Relaxed structures from a DFT study of these cases:
- bis(cyclopentadienyl)dimethylhafnium adsorbed on a full inhibitor layer of acetylacetone (enol) (bound by Hacac → C5H7O2* + ½ H2; 2.5 per nm²) on bare Ru(0001)
- the reaction [C5H7O2]* + HfCp2Me2 → Me* + [C5H7O2]Hf(C5H5)2Me* (HfCp2Me2 = bis(cyclopentadienyl)dimethylhafnium) at a full inhibitor layer of acetylacetone (enol) (bound by Hacac → C5H7O2* + ½ H2; 2.5 per nm²) on bare Ru(0001)
- the reaction HfCp2Me2 → C12H15Hf* + H* (by C-H scission; HfCp2Me2 = bis(cyclopentadienyl)dimethylhafnium) at a full inhibitor layer of acetylacetone (enol) (bound by Hacac → C5H7O2* + ½ H2; 2.5 per nm²) on bare Ru(0001)
- bis(cyclopentadienyl)dimethylhafnium adsorbed on a full inhibitor layer of acetylacetone (enol) (bound by Hacac → C5H7O2* + ½ H2; 2.5 per nm²), less one molecule per cell, on bare Ru(0001)
- the reaction HfCp2Me2 → C12H15Hf* + H* (by C-H scission; HfCp2Me2 = bis(cyclopentadienyl)dimethylhafnium) at a full inhibitor layer of acetylacetone (enol) (bound by Hacac → C5H7O2* + ½ H2; 2.5 per nm²), less one molecule per cell, on bare Ru(0001)
- the reaction [C5H7O2]* + HfCp2Me2 → Me* + [C5H7O2]Hf(C5H5)2Me* (HfCp2Me2 = bis(cyclopentadienyl)dimethylhafnium) at a full inhibitor layer of acetylacetone (enol) (bound by Hacac → C5H7O2* + ½ H2; 2.5 per nm²), less one molecule per cell, on bare Ru(0001)

They can include metastable forms and reference structures, such as a clean host or a free molecule. Learned potentials proposed many of the starting structures, and made any amorphous part.

A slab (C32H44HfO8Ru100), relaxed in r2SCAN+rVV10 with the first 50 atoms held:
185
Lattice="13.485 0 0 -6.7425 11.6784 0 0 0 30" pbc="T T F"
Ru 0 1.557 6
Ru 2.697 1.557 6
Ru 5.394 1.557 6
Ru 8.091 1.557 6
Ru 10.788 1.557 6
Ru -1.349 3.893 6
Ru 1.348 3.893 6
Ru 4.045 3.893 6
Ru 6.742 3.893 6
Ru 9.439 3.893 6
Ru -2.697 6.229 6
Ru 0 6.229 6
Ru 2.697 6.229 6
Ru 5.394 6.229 6
Ru 8.091 6.229 6
Ru -4.046 8.564 6
Ru -1.349 8.564 6
Ru 1.348 8.564 6
Ru 4.045 8.564 6
Ru 6.742 8.564 6
Ru -5.394 10.9 6
Ru -2.697 10.9 6
Ru 0 10.9 6
Ru 2.697 10.9 6
Ru 5.394 10.9 6
Ru 1.348 0.779 8.126
Ru 4.045 0.779 8.126
Ru 6.742 0.779 8.126
Ru 9.439 0.779 8.126
Ru 12.136 0.779 8.126
Ru 0 3.114 8.126
Ru 2.697 3.114 8.126
Ru 5.394 3.114 8.126
Ru 8.091 3.114 8.126
Ru 10.788 3.114 8.126
Ru -1.349 5.45 8.126
Ru 1.348 5.45 8.126
Ru 4.045 5.45 8.126
Ru 6.742 5.45 8.126
Ru 9.439 5.45 8.126
Ru -2.697 7.786 8.126
Ru 0 7.786 8.126
Ru 2.697 7.786 8.126
Ru 5.394 7.786 8.126
Ru 8.091 7.786 8.126
Ru -4.046 10.121 8.126
Ru -1.349 10.121 8.126
Ru 1.348 10.121 8.126
Ru 4.045 10.121 8.126
Ru 6.742 10.121 8.126
Ru 2.68 1.546 10.231
Ru 5.389 1.555 10.234
Ru 1.336 3.902 10.241
Ru 4.051 3.894 10.219
Ru 2.693 6.236 10.249
Ru 5.404 6.235 10.23
Ru 8.095 6.239 10.248
Ru 1.36 8.573 10.239
Ru -2.705 10.894 10.244
Ru 0.009 10.908 10.232
Ru 2.712 10.897 10.219
Ru 0.01 1.549 10.281
Ru 8.099 1.553 10.254
Ru 10.79 1.555 10.255
Ru -1.347 3.9 10.271
Ru 6.754 3.899 10.257
Ru 9.451 3.904 10.263
Ru -2.701 6.229 10.253
Ru -0.008 6.227 10.274
Ru -4.045 8.559 10.258
Ru -1.352 8.554 10.26
Ru 4.048 8.565 10.255
Ru 6.74 8.574 10.263
Ru -5.394 10.908 10.272
Ru 5.377 10.915 10.262
Ru 2.735 3.115 12.245
Ru 4.018 0.82 12.3
Ru 6.688 0.789 12.268
Ru 12.131 0.768 12.292
Ru 0.01 3.105 12.328
Ru 5.403 3.127 12.256
Ru 8.094 3.115 12.316
Ru 10.806 3.107 12.285
Ru 6.745 5.432 12.274
Ru 1.376 5.451 12.301
Ru 4.076 5.463 12.278
Ru 5.373 7.726 12.322
Ru -2.68 7.785 12.342
Ru 0.009 7.811 12.27
Ru 2.706 7.822 12.329
Ru -4.031 10.118 12.302
Ru -1.35 10.137 12.27
Ru 1.285 10.104 12.31
Ru 4.055 10.134 12.283
Ru 6.684 10.146 12.305
Ru 1.353 0.778 12.375
Ru 9.48 0.807 12.445
Ru 9.454 5.422 12.355
Ru 8.036 7.805 12.386
Ru -1.264 5.392 12.453
H -1.193 6.946 13.309
C 3.757 2.179 14.028
H 3.003 3.046 14.107
H 3.988 5.505 14.093
C -0.135 4.818 14.161
C 4.775 6.373 14.184
O 6.662 0.699 14.364
C 9.302 1.652 14.441
C 8.037 9.015 14.39
C 0.514 10.082 14.365
H 6.699 10.743 14.378
C 0.888 11.464 14.397
C 8.988 0.262 14.52
O 1.859 0.833 14.515
H 4.686 2.531 14.505
O 8.249 2.606 14.492
C 9.529 5.518 14.546
H 1.103 6.688 14.506
C 9.402 6.936 14.485
C 8.124 7.603 14.54
O -2.999 7.71 14.48
O 3.037 7.967 14.503
O -4.276 9.762 14.453
H 7.422 2.027 14.559
C 1.01 5.616 14.616
H -3.543 9.021 14.575
H -0.559 9.947 14.565
C 3.127 1.07 14.729
H 5.615 5.924 14.719
H 10.846 3.109 14.797
H 5.95 9.171 14.828
H -0.637 2.72 14.853
C 0.043 3.555 14.86
H 8.671 4.97 14.928
H 10.49 5.178 14.916
H 7.275 7.067 14.942
H 1.118 9.356 14.895
C 6.853 9.767 14.896
C 4.114 7.387 14.957
H 2.983 11.283 14.961
H 11.291 1.418 15.15
C 10.483 2.152 15.189
H -0.902 7.844 15.35
C 1.824 4.845 15.503
C 1.227 3.586 15.645
H 2.936 9.183 15.601
C 3.819 0.433 15.812
H 4.893 0.548 15.857
H 7.025 10.04 15.942
H 1.533 0.075 15.974
H 2.716 5.192 16.007
H 10.196 2.321 16.23
H 1.595 2.772 16.249
C 4.612 7.739 16.255
C -0.765 7.617 16.395
O 3.203 9.608 16.466
H 5.419 7.153 16.672
H 1.416 7.94 16.745
O -4.909 11.379 16.846
C -3.574 11.467 16.817
Hf -0.156 5.281 16.881
H -2.812 6.994 16.991
C 4.164 8.821 16.954
H 10.615 4.254 17.123
C 0.449 7.654 17.127
C -1.782 7.164 17.264
H -1.66 2.985 17.403
C -1.882 4.047 17.539
H -1.827 10.972 17.937
H -3.108 9.751 17.966
C -2.904 10.825 17.974
H 5.139 10.258 18.164
C 4.694 9.264 18.265
C 0.173 7.235 18.449
H 1.138 3.367 18.451
C -1.202 6.928 18.531
H -1.946 4.229 18.618
C 1.08 4.457 18.557
H 2.111 4.831 18.559
H 5.445 8.574 18.642
H -3.298 11.223 18.912
H 3.881 9.351 18.989
H 0.892 7.139 19.246
H -1.712 6.541 19.399
H 0.659 4.668 19.543

A slab (C32H44HfO8Ru100), relaxed in r2SCAN+rVV10 with the first 50 atoms held:
185
Lattice="13.485 0 0 -6.7425 11.6784 0 0 0 30" pbc="T T F"
Ru 0 1.557 6
Ru 2.697 1.557 6
Ru 5.394 1.557 6
Ru 8.091 1.557 6
Ru 10.788 1.557 6
Ru -1.349 3.893 6
Ru 1.348 3.893 6
Ru 4.045 3.893 6
Ru 6.742 3.893 6
Ru 9.439 3.893 6
Ru -2.697 6.229 6
Ru 0 6.229 6
Ru 2.697 6.229 6
Ru 5.394 6.229 6
Ru 8.091 6.229 6
Ru -4.046 8.564 6
Ru -1.349 8.564 6
Ru 1.348 8.564 6
Ru 4.045 8.564 6
Ru 6.742 8.564 6
Ru -5.394 10.9 6
Ru -2.697 10.9 6
Ru 0 10.9 6
Ru 2.697 10.9 6
Ru 5.394 10.9 6
Ru 1.348 0.779 8.126
Ru 4.045 0.779 8.126
Ru 6.742 0.779 8.126
Ru 9.439 0.779 8.126
Ru 12.136 0.779 8.126
Ru 0 3.114 8.126
Ru 2.697 3.114 8.126
Ru 5.394 3.114 8.126
Ru 8.091 3.114 8.126
Ru 10.788 3.114 8.126
Ru -1.349 5.45 8.126
Ru 1.348 5.45 8.126
Ru 4.045 5.45 8.126
Ru 6.742 5.45 8.126
Ru 9.439 5.45 8.126
Ru -2.697 7.786 8.126
Ru 0 7.786 8.126
Ru 2.697 7.786 8.126
Ru 5.394 7.786 8.126
Ru 8.091 7.786 8.126
Ru -4.046 10.121 8.126
Ru -1.349 10.121 8.126
Ru 1.348 10.121 8.126
Ru 4.045 10.121 8.126
Ru 6.742 10.121 8.126
Ru 2.689 1.558 10.246
Ru 5.405 1.553 10.248
Ru 10.789 1.566 10.223
Ru -1.343 3.888 10.23
Ru 9.447 3.893 10.248
Ru -2.703 6.229 10.247
Ru 2.706 6.208 10.249
Ru 5.403 6.216 10.243
Ru -1.355 8.568 10.239
Ru 1.351 8.554 10.232
Ru -2.706 10.899 10.241
Ru 0 10.915 10.24
Ru 2.709 10.897 10.235
Ru 0.001 1.565 10.255
Ru 8.091 1.556 10.26
Ru 1.361 3.896 10.253
Ru 4.035 3.888 10.252
Ru 6.749 3.892 10.272
Ru 0.013 6.218 10.254
Ru 8.089 6.238 10.263
Ru 4.046 8.55 10.26
Ru -4.051 8.562 10.25
Ru 6.739 8.562 10.279
Ru -5.406 10.902 10.253
Ru 5.392 10.896 10.259
Ru 9.417 0.702 12.345
Ru 1.31 0.778 12.309
Ru 4.055 0.796 12.302
Ru 6.738 0.802 12.288
Ru 12.119 0.789 12.306
Ru 2.728 3.037 12.345
Ru -0.007 3.114 12.276
Ru 5.444 3.091 12.268
Ru -1.34 5.424 12.266
Ru 6.756 5.422 12.289
Ru 9.477 5.448 12.326
Ru -2.662 7.791 12.281
Ru -0.016 7.819 12.259
Ru 2.667 7.774 12.288
Ru 5.378 7.752 12.315
Ru -4.03 10.136 12.28
Ru -1.3 10.131 12.286
Ru 1.298 10.109 12.275
Ru 4.014 10.101 12.32
Ru 6.717 10.123 12.3
Ru 8.118 3.083 12.354
Ru 10.783 3.123 12.351
Ru 1.299 5.446 12.372
Ru 4.094 5.379 12.448
Ru 8.076 7.822 12.414
C -0.047 9.397 14.009
C 10.611 1.182 14.081
H 3.912 0.888 14.154
H 11.74 0.953 14.173
C 3.449 1.959 14.2
O 1.357 0.894 14.434
C 10.341 2.608 14.386
C 4.828 5.901 14.429
C -3.831 7.055 14.442
O 2.507 7.547 14.391
O -2.745 7.831 14.4
H -0.074 8.368 14.416
C 8.22 9.084 14.429
O -4.11 9.869 14.449
H -0.939 9.917 14.424
C 3.673 10.387 14.418
H 6.642 10.61 14.381
C 9.835 0.059 14.535
C 3.501 5.393 14.533
C 9.829 5.646 14.457
C 2.315 6.224 14.451
O 5.022 7.31 14.508
H -3.352 9.163 14.52
H 0.832 9.906 14.451
O 8.895 2.831 14.552
H 6.911 5.223 14.555
C 1.022 5.647 14.567
H 4.074 7.666 14.57
C 8.362 7.681 14.569
H -2.639 5.368 14.712
H 4.172 2.54 14.773
H 3.004 9.638 14.827
H 6.19 1.095 14.904
C 2.206 1.759 14.903
H 8.535 1.995 14.917
H 3.365 4.405 14.947
H 9.066 5.05 14.948
H 0.21 6.303 14.865
H 4.638 10.333 14.927
H 0.977 4.647 14.987
H 7.55 7.13 15.02
C 7.037 9.778 15.006
H 5.707 4.093 15.147
C 5.947 5.154 15.09
H 6.242 9.062 15.191
H -1.331 3.273 15.339
O 8.852 0.287 15.452
H 0.291 0.834 15.585
C 11.111 3.083 15.607
H 7.335 10.266 15.941
C 6.103 1.073 15.988
H 10.691 3.988 16.036
C 1.906 2.396 16.148
H 6.111 5.544 16.104
H 1.628 8.677 16.183
H 11.1 2.31 16.381
H -1.665 10.807 16.36
O -0.048 1.118 16.49
H 7.126 2.947 16.607
H 2.603 3.115 16.556
C 5.547 0.019 16.752
C 6.591 2.05 16.878
C 0.802 2.06 16.885
C 1.708 9.191 17.13
H 3.84 9.838 17.159
Hf 1.255 11.663 17.234
C 2.882 9.786 17.655
H 9.194 2.47 17.89
H -0.348 9.036 17.955
C 5.655 0.375 18.122
H -0.542 3.132 18.115
C 0.67 9.375 18.068
H 10.363 1.18 18.196
C 6.313 1.616 18.201
C 0.449 2.674 18.189
C 9.311 1.467 18.311
H 1.175 3.428 18.485
C 2.569 10.325 18.921
H 0.385 1.904 18.961
H -1.432 11.461 18.955
H 6.575 2.144 19.105
C 1.201 10.083 19.176
H 9.116 1.541 19.386
H 3.248 10.852 19.57
H 0.66 10.384 20.06

A slab (C32H44HfO8Ru100), relaxed in r2SCAN+rVV10 with the first 50 atoms held:
185
Lattice="13.485 0 0 -6.7425 11.6784 0 0 0 30" pbc="T T F"
Ru 0 1.557 6
Ru 2.697 1.557 6
Ru 5.394 1.557 6
Ru 8.091 1.557 6
Ru 10.788 1.557 6
Ru -1.349 3.893 6
Ru 1.348 3.893 6
Ru 4.045 3.893 6
Ru 6.742 3.893 6
Ru 9.439 3.893 6
Ru -2.697 6.229 6
Ru 0 6.229 6
Ru 2.697 6.229 6
Ru 5.394 6.229 6
Ru 8.091 6.229 6
Ru -4.046 8.564 6
Ru -1.349 8.564 6
Ru 1.348 8.564 6
Ru 4.045 8.564 6
Ru 6.742 8.564 6
Ru -5.394 10.9 6
Ru -2.697 10.9 6
Ru 0 10.9 6
Ru 2.697 10.9 6
Ru 5.394 10.9 6
Ru 1.348 0.779 8.126
Ru 4.045 0.779 8.126
Ru 6.742 0.779 8.126
Ru 9.439 0.779 8.126
Ru 12.136 0.779 8.126
Ru 0 3.114 8.126
Ru 2.697 3.114 8.126
Ru 5.394 3.114 8.126
Ru 8.091 3.114 8.126
Ru 10.788 3.114 8.126
Ru -1.349 5.45 8.126
Ru 1.348 5.45 8.126
Ru 4.045 5.45 8.126
Ru 6.742 5.45 8.126
Ru 9.439 5.45 8.126
Ru -2.697 7.786 8.126
Ru 0 7.786 8.126
Ru 2.697 7.786 8.126
Ru 5.394 7.786 8.126
Ru 8.091 7.786 8.126
Ru -4.046 10.121 8.126
Ru -1.349 10.121 8.126
Ru 1.348 10.121 8.126
Ru 4.045 10.121 8.126
Ru 6.742 10.121 8.126
Ru 2.689 1.558 10.246
Ru 5.404 1.555 10.247
Ru 10.789 1.565 10.223
Ru -1.343 3.888 10.231
Ru 9.446 3.893 10.25
Ru -2.703 6.228 10.247
Ru 2.705 6.209 10.248
Ru 5.403 6.217 10.243
Ru -4.051 8.562 10.249
Ru -1.354 8.568 10.24
Ru 1.35 8.555 10.234
Ru -2.705 10.9 10.241
Ru -0.001 10.913 10.238
Ru 2.709 10.896 10.236
Ru 0.001 1.565 10.254
Ru 8.091 1.556 10.257
Ru 1.36 3.896 10.253
Ru 4.036 3.889 10.252
Ru 6.749 3.891 10.272
Ru 0.012 6.218 10.254
Ru 8.089 6.238 10.263
Ru 4.045 8.548 10.259
Ru 6.739 8.562 10.279
Ru -5.405 10.902 10.254
Ru 5.392 10.898 10.258
Ru 9.414 0.701 12.345
Ru 1.311 0.78 12.308
Ru 4.054 0.796 12.3
Ru 6.739 0.803 12.286
Ru 12.12 0.792 12.305
Ru 2.729 3.038 12.345
Ru -0.006 3.113 12.276
Ru 5.444 3.091 12.269
Ru -1.341 5.425 12.267
Ru 6.755 5.421 12.289
Ru 9.478 5.449 12.326
Ru -2.663 7.79 12.282
Ru -0.016 7.818 12.26
Ru 2.666 7.775 12.289
Ru 5.376 7.754 12.313
Ru -4.029 10.136 12.279
Ru -1.302 10.131 12.285
Ru 1.298 10.11 12.275
Ru 4.013 10.1 12.32
Ru 6.713 10.124 12.301
Ru 8.118 3.082 12.354
Ru 10.783 3.123 12.351
Ru 1.299 5.446 12.371
Ru 4.093 5.381 12.444
Ru 8.077 7.822 12.412
C -0.048 9.394 14.012
C 10.61 1.177 14.082
H 3.899 0.884 14.152
H 11.738 0.947 14.174
C 3.448 1.958 14.201
O 1.353 0.897 14.433
C 10.34 2.604 14.384
C 4.825 5.903 14.428
C -3.831 7.054 14.443
O 2.504 7.547 14.393
O -2.746 7.83 14.4
H -0.08 8.368 14.425
C 8.219 9.083 14.423
O -4.112 9.87 14.448
H -0.952 9.913 14.409
C 3.669 10.385 14.417
H 6.636 10.607 14.355
C 9.834 0.057 14.54
C 3.498 5.394 14.531
C 9.828 5.645 14.458
C 2.312 6.224 14.451
O 5.019 7.312 14.508
H -3.354 9.168 14.521
H 0.82 9.908 14.467
O 8.893 2.824 14.55
H 6.908 5.224 14.552
C 1.02 5.647 14.568
H 4.072 7.668 14.571
C 8.361 7.68 14.568
H -2.64 5.367 14.715
H 4.175 2.532 14.775
H 3 9.637 14.832
H 6.108 0.796 14.88
C 2.204 1.759 14.904
H 8.535 1.986 14.915
H 3.365 4.405 14.942
H 9.065 5.049 14.948
H 0.207 6.303 14.864
H 4.636 10.327 14.922
H 0.974 4.646 14.987
H 7.549 7.13 15.019
C 7.031 9.778 14.987
H 5.701 4.096 15.14
C 5.944 5.156 15.087
H 6.237 9.062 15.174
H -1.337 3.292 15.338
O 8.846 0.283 15.45
H 0.291 0.831 15.586
C 11.108 3.081 15.607
H 7.323 10.278 15.918
C 6.037 0.857 15.963
H 10.673 3.975 16.044
C 1.904 2.395 16.148
H 6.109 5.543 16.102
H 1.73 8.66 16.221
H 11.112 2.303 16.374
H 6.991 2.815 16.414
O -0.048 1.114 16.491
H -1.636 10.585 16.506
H 2.602 3.112 16.557
C 6.496 1.921 16.764
C -1.205 11.525 16.818
C 0.802 2.056 16.887
C 1.801 9.189 17.161
H 3.906 9.924 17.162
Hf 1.255 11.64 17.236
C 2.956 9.839 17.667
H 9.083 2.506 17.84
H -0.236 8.956 18.014
C 6.26 1.582 18.121
H -0.548 3.116 18.12
C 0.768 9.34 18.111
C 5.657 0.311 18.154
H 10.301 1.276 18.199
C 0.448 2.67 18.19
C 9.237 1.521 18.293
H 1.167 3.433 18.481
C 2.633 10.381 18.93
H 0.397 1.901 18.965
H 6.514 2.19 18.976
H -1.39 11.451 19.038
C 1.279 10.084 19.202
H 9.024 1.617 19.362
H 3.296 10.943 19.566
H 0.735 10.372 20.089

A slab (C27H37HfO6Ru100), relaxed in r2SCAN+rVV10 with the first 50 atoms held:
171
Lattice="13.485 0 0 -6.7425 11.6784 0 0 0 27.5" pbc="T T F"
Ru 0 1.557 6
Ru 2.697 1.557 6
Ru 5.394 1.557 6
Ru 8.091 1.557 6
Ru 10.788 1.557 6
Ru -1.349 3.893 6
Ru 1.348 3.893 6
Ru 4.045 3.893 6
Ru 6.742 3.893 6
Ru 9.439 3.893 6
Ru -2.697 6.229 6
Ru 0 6.229 6
Ru 2.697 6.229 6
Ru 5.394 6.229 6
Ru 8.091 6.229 6
Ru -4.046 8.564 6
Ru -1.349 8.564 6
Ru 1.348 8.564 6
Ru 4.045 8.564 6
Ru 6.742 8.564 6
Ru -5.394 10.9 6
Ru -2.697 10.9 6
Ru 0 10.9 6
Ru 2.697 10.9 6
Ru 5.394 10.9 6
Ru 1.348 0.779 8.126
Ru 4.045 0.779 8.126
Ru 6.742 0.779 8.126
Ru 9.439 0.779 8.126
Ru 12.136 0.779 8.126
Ru 0 3.114 8.126
Ru 2.697 3.114 8.126
Ru 5.394 3.114 8.126
Ru 8.091 3.114 8.126
Ru 10.788 3.114 8.126
Ru -1.349 5.45 8.126
Ru 1.348 5.45 8.126
Ru 4.045 5.45 8.126
Ru 6.742 5.45 8.126
Ru 9.439 5.45 8.126
Ru -2.697 7.786 8.126
Ru 0 7.786 8.126
Ru 2.697 7.786 8.126
Ru 5.394 7.786 8.126
Ru 8.091 7.786 8.126
Ru -4.046 10.121 8.126
Ru -1.349 10.121 8.126
Ru 1.348 10.121 8.126
Ru 4.045 10.121 8.126
Ru 6.742 10.121 8.126
Ru 2.695 1.554 10.248
Ru 10.787 1.556 10.249
Ru -1.344 3.897 10.242
Ru 1.357 3.901 10.248
Ru 4.048 3.892 10.232
Ru 2.706 6.221 10.246
Ru 5.397 6.226 10.237
Ru -1.351 8.571 10.25
Ru 1.352 8.572 10.247
Ru -5.398 10.9 10.239
Ru 0.009 10.914 10.243
Ru 2.713 10.907 10.225
Ru 0.003 1.555 10.252
Ru 5.393 1.557 10.256
Ru 8.102 1.551 10.262
Ru 6.749 3.893 10.257
Ru 9.44 3.9 10.255
Ru -2.71 6.233 10.252
Ru 0.01 6.22 10.26
Ru 8.091 6.24 10.254
Ru -4.055 8.556 10.262
Ru 4.044 8.559 10.273
Ru 6.745 8.562 10.273
Ru -2.705 10.907 10.257
Ru 5.381 10.904 10.257
Ru 1.307 0.807 12.28
Ru 6.711 0.778 12.303
Ru 12.175 0.774 12.291
Ru 0.016 3.088 12.284
Ru 2.676 3.1 12.266
Ru 5.4 3.112 12.259
Ru 8.095 3.111 12.319
Ru 10.841 3.109 12.274
Ru -1.331 5.436 12.271
Ru 6.75 5.425 12.276
Ru 9.486 5.426 12.35
Ru -2.654 7.786 12.301
Ru -0.016 7.796 12.256
Ru 2.68 7.809 12.3
Ru 5.378 7.771 12.323
Ru -4.049 10.134 12.296
Ru -1.35 10.128 12.26
Ru 1.319 10.101 12.319
Ru 4.073 10.132 12.288
Ru 6.696 10.153 12.295
Ru 4.014 0.812 12.352
Ru 4.085 5.369 12.441
Ru 1.302 5.465 12.379
Ru 9.51 0.809 12.464
Ru 8.054 7.84 12.459
O 6.849 0.623 14.422
C 9.457 1.751 14.448
C 4.813 5.796 14.417
O 2.618 7.569 14.401
O -2.772 7.744 14.426
C 8.128 8.918 14.434
C 3.852 1.002 14.545
O 8.343 2.637 14.521
H 6.882 5.085 14.477
C 3.456 5.348 14.527
C 9.863 5.517 14.51
C 0.975 5.844 14.546
C 2.329 6.263 14.454
C -3.83 6.927 14.472
O 5.062 7.192 14.521
H -3.44 9.07 14.535
O -4.21 9.754 14.468
C 0.93 10.053 14.477
C 1.144 11.459 14.452
C 9.212 0.347 14.565
H 7.555 2.006 14.594
H 11.093 3.196 14.601
C 8.342 7.517 14.586
H 4.117 7.581 14.584
H 6.579 10.453 14.601
H 3.056 0.247 14.69
H 3.542 2.043 14.689
H -0.078 9.74 14.744
H 4.872 0.733 14.826
H -2.61 5.251 14.811
H 0.266 6.633 14.796
H 3.272 4.361 14.938
H 1.71 9.428 14.897
H 5.67 3.929 15.007
H 0.758 4.892 15.016
H 9.093 4.911 14.98
C 5.922 4.99 15.019
H 7.553 6.933 15.038
H 3.249 11.392 14.977
C 10.662 2.333 15.127
C 6.972 9.57 15.131
H 11.451 1.583 15.199
H 1.519 3.003 15.239
H 0.639 0.538 15.33
H 6.161 8.862 15.262
H -1.945 10.062 15.68
H 10.382 2.678 16.131
H 6.111 5.302 16.055
H 7.315 9.918 16.113
C 0.973 1.093 16.196
C 1.447 2.424 16.151
C -2.104 10.471 16.665
H 6.439 0.054 16.95
Hf 3.395 0.964 16.85
H 4.398 3.632 16.882
H 5.747 2.503 17.08
H -4.08 9.625 17.237
C -1.233 11.347 17.342
C 4.71 2.706 17.37
C 1.025 0.656 17.536
C 1.794 2.815 17.461
C -3.239 10.256 17.481
H 2.192 3.773 17.756
H -6.019 11.366 17.906
C 1.55 1.717 18.32
H 4.716 2.913 18.446
C -1.816 11.666 18.591
C -3.051 10.989 18.682
H 5.347 0.646 19.334
H 1.713 1.699 19.387
H -3.735 11.023 19.516

A slab (C27H37HfO6Ru100), relaxed in r2SCAN+rVV10 with the first 50 atoms held:
171
Lattice="13.485 0 0 -6.7425 11.6784 0 0 0 27.5" pbc="T T F"
Ru 0 1.557 6
Ru 2.697 1.557 6
Ru 5.394 1.557 6
Ru 8.091 1.557 6
Ru 10.788 1.557 6
Ru -1.349 3.893 6
Ru 1.348 3.893 6
Ru 4.045 3.893 6
Ru 6.742 3.893 6
Ru 9.439 3.893 6
Ru -2.697 6.229 6
Ru 0 6.229 6
Ru 2.697 6.229 6
Ru 5.394 6.229 6
Ru 8.091 6.229 6
Ru -4.046 8.564 6
Ru -1.349 8.564 6
Ru 1.348 8.564 6
Ru 4.045 8.564 6
Ru 6.742 8.564 6
Ru -5.394 10.9 6
Ru -2.697 10.9 6
Ru 0 10.9 6
Ru 2.697 10.9 6
Ru 5.394 10.9 6
Ru 1.348 0.779 8.126
Ru 4.045 0.779 8.126
Ru 6.742 0.779 8.126
Ru 9.439 0.779 8.126
Ru 12.136 0.779 8.126
Ru 0 3.114 8.126
Ru 2.697 3.114 8.126
Ru 5.394 3.114 8.126
Ru 8.091 3.114 8.126
Ru 10.788 3.114 8.126
Ru -1.349 5.45 8.126
Ru 1.348 5.45 8.126
Ru 4.045 5.45 8.126
Ru 6.742 5.45 8.126
Ru 9.439 5.45 8.126
Ru -2.697 7.786 8.126
Ru 0 7.786 8.126
Ru 2.697 7.786 8.126
Ru 5.394 7.786 8.126
Ru 8.091 7.786 8.126
Ru -4.046 10.121 8.126
Ru -1.349 10.121 8.126
Ru 1.348 10.121 8.126
Ru 4.045 10.121 8.126
Ru 6.742 10.121 8.126
Ru 0.003 1.553 10.249
Ru 2.691 1.553 10.248
Ru 10.787 1.555 10.249
Ru -1.344 3.897 10.243
Ru 1.358 3.901 10.249
Ru 4.046 3.893 10.233
Ru 2.707 6.22 10.245
Ru 5.396 6.224 10.238
Ru 1.351 8.573 10.246
Ru -5.398 10.899 10.242
Ru 0.01 10.914 10.243
Ru 2.713 10.905 10.225
Ru 8.101 1.55 10.262
Ru 5.394 1.557 10.26
Ru 6.748 3.892 10.258
Ru 9.44 3.899 10.256
Ru -2.71 6.233 10.252
Ru 0.009 6.219 10.26
Ru 8.091 6.24 10.255
Ru -4.055 8.559 10.261
Ru -1.353 8.573 10.252
Ru 4.046 8.558 10.272
Ru 6.745 8.562 10.275
Ru -2.704 10.906 10.266
Ru 5.381 10.904 10.257
Ru 1.303 0.804 12.278
Ru 4.016 0.81 12.332
Ru 6.712 0.778 12.301
Ru 12.173 0.774 12.289
Ru 0.014 3.087 12.284
Ru 2.672 3.1 12.265
Ru 5.406 3.116 12.258
Ru 8.096 3.112 12.32
Ru 10.841 3.108 12.274
Ru -1.333 5.433 12.27
Ru 6.751 5.427 12.277
Ru 9.485 5.425 12.349
Ru -2.656 7.785 12.3
Ru -0.015 7.792 12.255
Ru 2.682 7.811 12.296
Ru 5.38 7.765 12.325
Ru -4.049 10.134 12.304
Ru -1.348 10.129 12.264
Ru 1.315 10.1 12.318
Ru 4.072 10.131 12.288
Ru 6.695 10.152 12.3
Ru 4.087 5.368 12.447
Ru 1.3 5.47 12.379
Ru 9.508 0.805 12.463
Ru 8.058 7.834 12.453
H 3.176 0.465 14.373
O 6.841 0.633 14.414
C 4.794 5.791 14.433
O 2.624 7.595 14.395
O -2.763 7.735 14.42
C 8.146 8.924 14.441
C 1.126 11.46 14.45
C 9.455 1.739 14.452
H 3.484 2.278 14.486
O 8.348 2.633 14.52
H 6.845 5.044 14.539
C 3.43 5.365 14.529
C 9.858 5.513 14.508
C 0.956 5.898 14.534
C 2.318 6.295 14.451
C -3.824 6.926 14.468
O 5.065 7.185 14.522
H -3.424 9.08 14.548
O -4.196 9.757 14.474
C 0.893 10.057 14.471
C 9.199 0.338 14.564
H 7.555 2.006 14.593
H 11.096 3.178 14.596
C 8.35 7.522 14.584
H 4.126 7.588 14.586
H 6.576 10.446 14.558
H 4.877 1.106 14.748
H -0.122 9.763 14.739
C 3.803 1.276 14.798
H -2.617 5.24 14.812
H 0.259 6.702 14.771
H 3.229 4.385 14.949
H 1.661 9.421 14.897
H 9.083 4.914 14.977
H 0.717 4.957 15.015
H 7.556 6.939 15.03
H 3.231 11.377 14.977
C 10.665 2.315 15.125
H 5.602 3.918 15.075
C 5.879 4.975 15.069
C 6.981 9.581 15.113
H 11.452 1.563 15.191
H 1.36 3.056 15.205
H 0.656 0.537 15.299
H 6.177 8.867 15.262
H -1.99 10.424 15.712
C 1.252 2.497 16.125
H 10.394 2.66 16.131
H 6.048 5.302 16.103
H 7.315 9.969 16.081
C 0.872 1.137 16.171
C -2.165 10.772 16.718
Hf 3.246 1.207 16.993
H 6.321 0.42 17.064
H 4.117 3.924 17.096
H -4.106 9.824 17.245
C 1.467 2.942 17.445
C -1.333 11.655 17.437
C 0.848 0.736 17.524
H 5.496 2.88 17.474
C -3.29 10.476 17.52
C 4.42 3.016 17.626
H 1.773 3.932 17.744
H -6.149 11.434 17.898
C 1.234 1.848 18.315
C 4.81 0.22 18.694
H 4.277 3.223 18.694
C -3.142 11.171 18.749
H 1.315 1.864 19.392
H 5.196 0.871 19.463
H -3.831 11.145 19.58
